Calculated properties

## Ta3RuSe8 in Cm, no. 8, I at the Se position (I_Se) (site 2 of 4), 1 in 16
OFR2 results
remark: doubtful: a reported test of magnetic order or of stability may not show what is said of it
DOS near E_F (about ±0.4 eV): 0.322 states/eV per atom

## RhCo in P-3m1, no. 164
PET-OMat-S (machine-learned potential) results
E_f: 0.1 eV per atom

## (110)-oriented InHBr surface in C2/m, no. 12, 12.7 Å film
HSE06 results
remark: doubtful: the cells may differ in a second way, such as a distortion that only some of them made, so their differences needn't come from the stated change
ionization potential: 5.9 eV

## Ba3Au2In7 in R-3m
r2SCAN results
average volume per atom: 28 A^3/atom